[r2SCAN+rVV10] one Ru atom on a free-standing InSe monolayer missing one Se atom from its upper face, initial adsorption site, atom arriving from below (remark: this method missed its lab check): atom height above the monolayer mid-plane = -4.00 Å
[r2SCAN+rVV10] single Cr atom on free-standing monolayer 1H-WSe2 with a single W vacancy, where the adatom comes to rest after approaching the upper face (remark: this method missed its lab check): atom height above the monolayer mid-plane = 0.00 Å
[r2SCAN+rVV10] one W atom on a free-standing trigonal-prismatic (1H) MoS2 monolayer missing two adjacent S atoms from its upper face, at the saddle point for penetration through the sheet: atom height above the monolayer mid-plane = -2.00 Å, Bader effective charge of W, positive for electron loss = 1.08 e, m_Hirshfeld(W) = 0.88 μB, spin moment of the whole cell (N↑ − N↓) = 2 μB, shortest W-S distance = 2.22 Å, shortest W-Mo distance = 2.32 Å
[r2SCAN+rVV10] single Mn atom on Se-deficient freestanding monolayer 1T-PtSe2, one Se atom removed from the top surface, initial adsorption site, atom arriving from below (remark: this method missed its lab check): atom height above the monolayer mid-plane = -1.50 Å
[r2SCAN+rVV10] one Au atom on free-standing monolayer 1H-MoSe2 with a vacancy of one Mo and three of its Se neighbours (cut from the upper face), where it lands from below (remark: this method missed its lab check): atom height above the monolayer mid-plane = -1.87 Å
[r2SCAN+rVV10] one Zn atom on a free-standing 1H-WS2 sheet with an O impurity on one S site of the upper surface, initial adsorption site, atom arriving from below (remark: this method missed its lab check): atom height above the monolayer mid-plane = -4.46 Å
[r2SCAN+rVV10] one Sb atom on a free-standing 1H-MoS2 sheet with an O impurity on one S site of the upper surface, where the adatom comes to rest after approaching the upper face (remark: this method missed its lab check): atom height above the monolayer mid-plane = 3.98 Å
[r2SCAN+rVV10] one Co atom on free-standing monolayer 1T-HfSe2 with one Se vacancy in the upper face, where it lands from above (remark: this method missed its lab check): atom height above the monolayer mid-plane = 1.76 Å
[r2SCAN+rVV10] single Pd atom on S-deficient freestanding monolayer 1T-TiS2, one S atom removed from the top surface, where the adatom comes to rest after approaching the upper face (remark: this method missed its lab check): atom height above the monolayer mid-plane = 1.53 Å
[r2SCAN+rVV10] one W atom on free-standing monolayer 1H-WSe2 with O in place of one Se of the upper face, at its deepest site (remark: a lower state that displaces an atom of the sheet isn't counted): atom height above the monolayer mid-plane = -1.57 Å, Bader effective charge of W, positive for electron loss = 0.90 e, m_Hirshfeld(W) = 0.00 μB, spin moment of the whole cell (N↑ − N↓) = 0 μB, smallest W···W distance = 2.24 Å, shortest W-Se distance = 2.39 Å
[r2SCAN+rVV10] single Co atom on S-deficient freestanding monolayer 1T-SnS2, one S atom removed from the top surface, where the adatom comes to rest after approaching the upper face (remark: this method missed its lab check): atom height above the monolayer mid-plane = 1.99 Å
[r2SCAN+rVV10] one Pt atom on free-standing monolayer 1H-MoS2 with O in place of one S of the upper face, where it lands from above (remark: this method missed its lab check): atom height above the monolayer mid-plane = 2.76 Å
[r2SCAN+rVV10] one Ca atom on free-standing monolayer GaSe with one Se vacancy in the upper face, where it lands from below (remark: this method missed its lab check): atom height above the monolayer mid-plane = -4.00 Å
[r2SCAN+rVV10] single In atom on Se-deficient freestanding monolayer 1H-MoSe2, one Se atom removed from the top surface, where the adatom comes to rest after approaching the upper face (remark: this method missed its lab check): atom height above the monolayer mid-plane = 2.81 Å
[rev-vdW-DF2] single Re atom on S-deficient freestanding monolayer 1H-TaS2, one S atom removed from the top surface, initial adsorption site, atom arriving from below (remark: the same calculation in r2SCAN+rVV10 missed its lab check): atom height above the monolayer mid-plane = -1.19 Å
[r2SCAN+rVV10] single Cu atom on S-deficient freestanding monolayer 1H-MoS2, one S atom removed from the top surface, at the saddle point for penetration through the sheet: atom height above the monolayer mid-plane = -0.07 Å, Bader effective charge of Cu, positive for electron loss = 0.21 e, m_Hirshfeld(Cu) = 0.07 μB, spin moment of the whole cell (N↑ − N↓) = 1 μB, shortest Cu-Mo distance = 2.20 Å, shortest Cu-S distance = 2.25 Å
[r2SCAN+rVV10] single Ta atom on freestanding h-BN monolayer with a 21.8° tilt grain boundary of pentagon-heptagon (5-7) pairs containing N-N bonds, where the adatom comes to rest after approaching the upper face (remark: this method missed its lab check): atom height above the monolayer mid-plane = 1.92 Å
[r2SCAN+rVV10] one Pd atom adsorbed on a freestanding 1H-MoS2 monolayer bearing one upper-surface V_S, at 4% biaxial tension, at the saddle point for penetration through the sheet: atom height above the monolayer mid-plane = -1.50 Å, Bader effective charge of Pd, positive for electron loss = 0.09 e, m_Hirshfeld(Pd) = 0.01 μB, spin moment of the whole cell (N↑ − N↓) = 0 μB, shortest Pd-S distance = 2.23 Å, shortest Pd-Mo distance = 2.45 Å
[r2SCAN+rVV10] single Rh atom on S-deficient freestanding monolayer 1T-SnS2, one S atom removed from the top surface, where the adatom comes to rest after approaching the upper face (remark: this method missed its lab check): atom height above the monolayer mid-plane = 1.65 Å
[rev-vdW-DF2] single Ga atom on S-deficient freestanding monolayer 1H-NbS2, one S atom removed from the top surface, where the adatom comes to rest after approaching the upper face (remark: the same calculation in r2SCAN+rVV10 missed its lab check): atom height above the monolayer mid-plane = 2.99 Å
[r2SCAN+rVV10] single V atom on S-deficient freestanding monolayer 1T-SnS2, one S atom removed from the top surface, initial adsorption site, atom arriving from below (remark: this method missed its lab check): atom height above the monolayer mid-plane = -2.27 Å
[r2SCAN+rVV10] individual V atom on a free-standing 1H-MoS2 membrane with a defect cut from its upper face by removing one Mo and three S atoms bonded to it, at the saddle point for penetration through the sheet (remark: the top is a crossing of two electronic states): atom height above the monolayer mid-plane = 0.05 Å, Bader effective charge of V, positive for electron loss = 1.18 e, m_Hirshfeld(V) = 1.04 μB, spin moment of the whole cell (N↑ − N↓) = 1 μB, shortest V-S distance = 2.25 Å, shortest V-Mo distance = 2.69 Å
[r2SCAN+rVV10] one Mg atom on unsupported monolayer h-BN with one missing N atom, at the saddle point for penetration through the sheet: atom height above the monolayer mid-plane = -0.16 Å, Bader effective charge of Mg, positive for electron loss = 1.64 e, m_Hirshfeld(Mg) = 0.11 μB, spin moment of the whole cell (N↑ − N↓) = 1 μB, shortest Mg-N distance = 1.88 Å, shortest Mg-B distance = 2.19 Å
[r2SCAN+rVV10] one Cd atom on free-standing monolayer 1H-WSe2 with one Se vacancy in the upper face, where it lands from above (remark: this method missed its lab check): atom height above the monolayer mid-plane = 2.00 Å
[r2SCAN+rVV10] single V atom on Se-deficient freestanding monolayer 1H-WSe2, one Se atom removed from the top surface, initial adsorption site, atom arriving from below (remark: this method missed its lab check): atom height above the monolayer mid-plane = -3.12 Å
[r2SCAN+rVV10] one Ni atom on free-standing monolayer 1H-MoSe2 with one Se vacancy in the upper face, where it lands from above (remark: this method missed its lab check): atom height above the monolayer mid-plane = 1.62 Å
[r2SCAN+rVV10] one Sn atom on substrate-free monolayer 1H-WSe2 with a W-centred vacancy including three of its first-shell Se atoms (cut from the top face), initial adsorption site, atom arriving from below (remark: this method missed its lab check): atom height above the monolayer mid-plane = -1.98 Å
[r2SCAN+rVV10] one Cu atom on free-standing monolayer 1H-WSe2 with one Se vacancy in the upper face, where it lands from above (remark: this method missed its lab check): atom height above the monolayer mid-plane = 1.75 Å
[rev-vdW-DF2] one Pd atom on free-standing monolayer 1H-NbS2 with one S vacancy in the upper face, at the transition state for passing through: atom height above the monolayer mid-plane = -0.22 Å, Bader effective charge of Pd, positive for electron loss = -0.10 e, m_Hirshfeld(Pd) = 0.00 μB, spin moment of the whole cell (N↑ − N↓) = 0 μB, shortest Pd-S distance = 2.31 Å, shortest Pd-Nb distance = 2.72 Å
[r2SCAN+rVV10] one Ti atom on substrate-free monolayer 1H-WS2 with a W-centred vacancy including three of its first-shell S atoms (cut from the top face), where the adatom comes to rest after approaching the upper face (remark: this method missed its lab check): atom height above the monolayer mid-plane = -0.06 Å
[r2SCAN+rVV10] one Sn atom on a free-standing 1H-MoS2 sheet with an O impurity on one S site of the upper surface, initial adsorption site, atom arriving from below (remark: this method missed its lab check): atom height above the monolayer mid-plane = -4.15 Å
[r2SCAN+rVV10] one Mo adatom on free-standing monolayer h-BN with a Stone-Wales defect, where the adatom comes to rest after approaching the upper face (remark: this method missed its lab check; the atom heals the defect): atom height above the monolayer mid-plane = 3.03 Å